DFT results

formula & functional & remark & segregation energy referenced to the solute's lowest-energy site in bulk Al (negative values favor segregation) [eV] \\
\hline
intergranular diffusion of H along the Σ5 (210)[001] symmetrical tilt boundary in fcc Al & GGA-PBEsol & the same calculation in r2SCAN missed its lab check & -0.30 \\